Calculated properties

DFT-PBE gives ordered Ga0.8Al0.2As0.2P0.2Sb0.6 [P1] (P1 order with 80% unlike pairs) a cell length a of 7.302 Å, a lattice constant b of 8.460 Å, a c of 9.441 Å, a theoretical density of 4.846 g cm⁻³ and an average nearest-neighbor distance ⟨dNN⟩ of 2.527 Å. revPBE gives Na2NbPO6 [R32] a computed direct band gap of 2.529 eV. DFT-PBEsol predicts that CsGaSeTe [Fmmm] has a direction-averaged hole mass mh (harmonic mean) of 0.461 mₑ. vdW-DF2 gives ordered Hf0.25Ti0.75Si [Pmmm] (+1.5% biaxial strain in the (001) plane) a D(E) averaged from about 0.2 eV below to about 0.2 eV above EF of 0.569 states/eV per atom. HSE03 gives a sheet of GeSb2STe3 (+1.5% uniaxial strain in its plane, at right angles to a shortest lattice vector) (remark: doubtful) a valence band maximum below the vacuum level of 5.20 eV. DFT-PBEsol predicts that ordered Cd0.25Hg0.75Te [P-4m2] (+4.5% shear strain between [100] and [001]) (remark: without LO-TO splitting) has a maximum zone-center phonon frequency (no LO-TO splitting) of 146 cm^-1. DFT-PBEsol predicts that LaTiNO2 [Pmma] has a V/N of 12.1 Å^3/atom. r2SCAN+rVV10 gives Li2PdIn [F-43m] (remark: doubtful) a frequency of the lowest Γ-point optical mode (negative values denote imaginary frequencies) of 142.1 cm^-1.